DFT results

[r2SCAN meta-GGA] H-doped In₂O₃ (Ia-3, 9.5×10²⁰ cm⁻³, 2.08% of O sites substituted), periodically doped with neutral impurities, r2SCAN cell parameters from before doping, excluding SOC (remark: the same calculation in HSE06 missed its lab check): optical band gap widening of the undoped host with the same number of electrons in the rigid-band model = 1.221 eV, optical effective mass m*_opt from rigidly filling the undoped host's conduction band with as many electrons = 0.389 m0, unscreened plasma frequency ħω_p (rigid-band model of the undoped host, same electron density) = 1.84 eV
[r2SCAN meta-GGA] monoclinic β-Ga₂O₃ (C2/m) with 8.33% of the Ga atoms replaced by Ce (3.2×10²¹ cm⁻³), neutral impurity under periodic boundary conditions, site surrounded by 6 O, cell held at the undoped r2SCAN lattice, without spin-orbit coupling (remark: the same calculation in HSE06 missed its lab check; dopant states pin the Fermi level, so the carrier count is an estimate): optical band gap widening of the undoped host with the same number of electrons in the rigid-band model = 0.635 eV, optical effective mass m*_opt from rigidly filling the undoped host's conduction band with as many electrons = 0.355 m0, unscreened plasma frequency ħω_p (rigid-band model of the undoped host, same electron density) = 1.22 eV